First-principles data

zinc-blende CdSe [F-43m], (110) surface, 8.7 Å film by LDA -> electron affinity χ 4.4 eV; vs observed: CdSe (hexagonal, P63mc): electron affinity 4.95 eV
Ge₂SSe, neutral point defect Va_Se in a sheet, 32-atom supercell by LDA -> electron affinity χ 3.8 eV
(11-20) InScZnO₄ surface [R3m], d_slab = 6.8 Å by GGA-PBEsol -> electron affinity χ 3.6 eV
SnBiSbTe₄ [R3m], freestanding sheet, 1-layer slab by rev-vdW-DF2 -> electron affinity χ 4.5 eV
(100) o-hafnia surface [Pca2₁], d_slab = 7.8 Å by HSE06@PBE -> electron affinity χ 2.5 eV; vs observed: HfO2 (phase not stated): electron affinity 2.5 eV
(11-20) Hg₃S₂Te surface [P3m1], d_slab = 4.4 Å by GGA-PBE -> electron affinity χ 4.2 eV
Sc₂Ge₂S₅ [P-3m1], freestanding sheet, 1-layer slab by HSE03 -> electron affinity χ 4.9 eV
(11-20) layered α-lithium aluminum oxide surface, d_slab = 14.0 Å by r²SCAN -> electron affinity χ 1.8 eV
anhydrite II (calcium sulphate), (001) slab, d_slab = 14.0 Å by GGA-PBEsol -> electron affinity χ 1.6 eV
W₂S₃Se [P2/m], freestanding sheet, 2-layer-thick film by HSE06 -> electron affinity χ 4.0 eV
calcium chloride (CaCl₂) [Fm-3m], (110) slab, d_slab = 7.0 Å by rev-vdW-DF2 -> electron affinity χ 2.1 eV
ZnSiCS, thin film exposing the (11-20) face, ~8 Å thick, indexed on the ordered crystal's axes, outermost S replaced by O by GGA-PBE -> electron affinity χ 4.0 eV
orthorhombic LaInO3 [Pnma], (001) surface, 5.8 Å film by GGA-PBE -> electron affinity χ 2.6 eV
InGaS₂ [R3m], freestanding sheet, 3-layer-thick film by SCAN (remark: doubtful) -> electron affinity χ 5.3 eV
(11-20) Li₂NbBiO₆ surface [R-3], d_slab = 5.2 Å by GGA-PBEsol -> electron affinity χ 5.5 eV
MnBi₂Te₄ [R-3m], freestanding sheet, 2-layer-thick film by PBE+U -> electron affinity χ 4.0 eV
(110) Sn₂F₃I surface [Cmcm], d_slab = 8.1 Å by GGA-PBEsol -> electron affinity χ 2.8 eV
CaMg2Bi2 [P-3m1], (11-20) surface, 9.6 Å film by r²SCAN -> electron affinity χ 3.3 eV
TiSSe [R3m], sheet, 3 layers by LDA (remark: doubtful) -> electron affinity χ 6.0 eV
(010) AlInGa₄P₄As₂ surface [Cm], d_slab = 17.8 Å by GGA-PBE -> electron affinity χ 4.3 eV
gallium(II) sulfide (GaS) [P6₃mc], freestanding sheet, 2-layer-thick film by LDA -> electron affinity χ 4.1 eV
(0001) GaAlO₃ surface [R-3], d_slab = 13.4 Å by PBE+D4 -> electron affinity χ 3.2 eV
sodium bismuth sulfide (NaBiS₂) [R-3m], (11-20) slab, d_slab = 6.0 Å by r²SCAN -> electron affinity χ 3.9 eV
aluminum antimonide (AlSb), (110) slab, d_slab = 11.0 Å by PW91 -> electron affinity χ 4.1 eV; vs observed: electron affinity 3.65 eV (single crystal, (110) face, photoelectric threshold minus gap)
HfZrS4 [C2/m], sheet, 2 layers by LDA -> electron affinity χ 5.5 eV
Al₂SeS [P-3m1], freestanding sheet, 3-layer-thick film by PBE+D3(BJ) (remark: doubtful) -> electron affinity χ 4.1 eV
Cs2Ni3Se4 [Fmmm], (110) surface, 5.4 Å film by GGA-PBE -> electron affinity χ 2.9 eV
(100) LiLaTiO₄ surface [P4/nmm], d_slab = 9.4 Å by HSE06+D3(BJ)-ATM -> electron affinity χ 2.0 eV
rutile (titania), (100) slab, d_slab = 6.9 Å by LDA -> electron affinity χ 6.0 eV; vs observed: TiO2 (rutile, P42/mnm): electron affinity 3.9 eV (approximate)
(11-20) hexagonal lanthana surface [P-3m1], d_slab = 3.9 Å by HSE06@PBE -> electron affinity χ 1.1 eV; vs observed: La2O3 (P-3m1): electron affinity 1.9 eV
BiAsN2F2 [C2/c], sheet, 2 layers by LDA -> electron affinity χ 4.2 eV
Mo₂SeS₃, freestanding sheet by HSE06 -> electron affinity χ 3.9 eV